Calculated properties

QSGW gives chalcopyrite MgSiP2 (space group I-42d) (-1.5% uniaxial strain along [110]) a calculated bandgap energy of 2.32 eV. When unstrained MgSiP2 (chalcopyrite, I-42d) is measured, the band gap is 2.03 eV. GLLB-SC gives RbGaHf2O6 (space group P4/mmm) (+1.5% biaxial strain in the (110) plane) a calculated bandgap energy of 4.21 eV. SCAN0 gives MgPbSe₂ (space group Pmc2₁) a calculated bandgap energy of 3.16 eV. PBEsol gives Al₃B₄N₆As (space group R3m) (under biaxial strain of -0.8% in the (0001) plane) a reflectance (589 nm) of 11.82 %, a refractive index at 589 nm of 1.997, an extinction coefficient at 589 nm of 0.277, a refractive index at 193 nm of 2.752 and an extinction coefficient at 193 nm of 1.173. r2SCAN+rVV10 predicts that Cs₃SO₄H (space group P4̄3m) (+2% axial strain in the [111] direction) has a calculated minimum direct energy gap of 3.291 eV. PBEsol gives ReAu3Cu (space group C2/c) (-3% biaxial strain in the (100) plane) (remark: doubtful: the cells may differ in a second way, such as a distortion that only some of them made, so their differences needn't come from the stated change) a net spin moment of 0.21 μB/atom. HSE06 gives GaIn₄Sb₂As₃ (space group Cm) (remark: doubtful: it includes the strain energy of another functional's geometry) a ΔEf of -0.31 eV/atom. PBEsol+DMFT predicts that Al₃Pd₄La₂Si (space group P4̄m2) has a largest paramagnetic-state d-shell local moment at long times of 0.014 μB, a maximum instantaneous local moment of a d shell of 0.693 μB and a quasiparticle mass enhancement 1/Z of 1.003. OFR2 gives Ir₆MnTi (space group P6̄m2) (remark: doubtful) a volume of 13.9 A^3/atom. HSE06 gives Al₂IrCoBe₈ (space group P4̄m2) (at 1.5 GPa) a volume of 8.9 A^3/atom. LDA predicts that InCuPd₂ (space group P4/mmm) has a DOS near EF (about ±0.2 eV) of 0.212 states/eV per atom. PBEsol gives Pb6SSe4Te (space group Cm) (at 4.5 GPa) a volume of 26.7 A^3/atom. MACE-MPA-0 (machine-learned potential) predicts that ScHfCoZn (space group P4mm) has a ΔEf of -0.34 eV/atom. LDA gives CClN (space group Pmmn) (lattice fixed to that of CBrN) (remark: doubtful) a reciprocal of the direction-averaged inverse hole effective mass of 6.364 mₑ. PBEsol gives CuGaInO₄ (space group R3m) a volume of 11.5 A^3/atom. HSE06 predicts that Hf₃Ba₄O₁₀ (space group I4/mmm) (-1% axial strain in the [001] direction) has an average lateral strain of 0.215 %.